Within the mean of r²SCAN and BEEF-vdW, oxygen on a monolayer of Pt on Ir on Pt(111) at +0.5% strain is found to have an E<sub>ad</sub> of O at 1/4 ML coverage of -0.994 eV, an incremental adsorption energy of O from 1/4 to 1/2 ML coverage of -0.594 eV, a differential E<sub>ad</sub> of O (θ from 1/2 to 1 ML) of 0.295 eV, an O–surface stretching frequency at 1/4 ML of 422 cm^-1 and an energy of interchanging the first and second layers of the O-covered surface of -0.18 eV per atom.
a Σ13(320) grain boundary in Ir was studied in PET-MAD (a learned potential), where its specific grain-boundary energy equals 1.73 J/m² and its excess volume per unit area equals 0.343 angstrom.
Ge hopping along O-Zn(for Si⁴⁺)-O at a Si(111)/SiO2 interface, model A (around 8: Si-O-Si 131° and 117°) was studied in hybrid DFT (HSE06), where its formation energy referenced to the atom in crystalline Si equals -2.04 eV and its activation barrier E<sub>a</sub> for the diffusion jump equals 0.4 eV.
Within PET-MAD (a learned potential), Al hopping along Si⁰-Si³⁺-O at a rough Si(001)/SiO2 interface (entry 15: Si-Si 2.32 Å, Si-O-Si 138°) is found to have a reaction energy of the hop of -0.150 eV and an activation barrier E<sub>a</sub> for the diffusion jump of 0.762 eV.
Within PET-OMATPES (a learned potential), a Σ3(111) CSL boundary in Co hosting carbon in interstitial void no. 1 is found to have a segregation energy normalized by the number of defects of 0.283 eV, a specific grain-boundary energy of 0.974 J/m² and an excess volume per unit area of 0.503 angstrom.
Within MP2 (PySCF), free H<sub>3</sub>Si-OSi(OH)<sub>3</sub> is found to have a silicon–oxygen bond energy of 5.968 eV, a ΔE<sub>rxn</sub> with atomic F of -0.675 eV and an energy of reaction with the CF radical of -1.290 eV.
Within PET-MAD (a learned potential, unrelaxed), S_Ge in plane 1 of a-Ti<sub>0.33</sub>(Si,Ge)0.67/Si<sub>0.5</sub>Ge<sub>0.5</sub> contact sample 1 (site 4, neighbours: 4 Ge) is found to have an E<sub>seg</sub> relative to the bulk of -0.952 eV.
Within PET-MAD (a learned potential), O on Ru–Pd–Ru(0001) under +8% strain is found to have an E<sub>ad</sub> of O at 1/4 ML coverage of -4.86 eV, an incremental adsorption energy of O from 1/4 to 1/2 ML coverage of -3.86 eV, a differential E<sub>ad</sub> of O (θ from 1/2 to 1 ML) of -3.15 eV and an O–surface stretching frequency at 1/4 ML of 350 cm^-1.